Simulation summary

Cd on Ga's site next to F on N's site in wurtzite GaN [P63mc] (charge 0, spin 1/2, about C1 symmetry, nucleus: Ga with 4 N at 1.93 to 1.96 Å, 3.12 Å from the atom with the most spin) was studied in HSE06 (remark: this charge is never the stable one; the isotropic part lacks core polarization), where its smallest-magnitude principal value of the ⁶⁹Ga hyperfine tensor equals 77.0 MHz, its ⁶⁹Ga A-tensor eigenvalue of intermediate magnitude equals 77.4 MHz and its largest-magnitude principal value of the ⁶⁹Ga hyperfine tensor equals 87.8 MHz.